GaNi₃Nb₂ (#194), (10-11) face
functional: r²SCAN
surface energy: 2.41 J m⁻²

Hf3AlC2 MAX phase (P63/mmc), (10-11) surface
functional: r²SCAN
surface energy: 2.27 J m⁻²